Task: estimate the PBEsol at r²SCAN's lattice result for the complex formed by N replacing O and an O vacancy defect in rutile GeO2 (P42/mnm) (charge +1, nearly C2v symmetry).
Answer: mean N–Ge distance (defect N to 2 Ge neighbours) 1.790 Å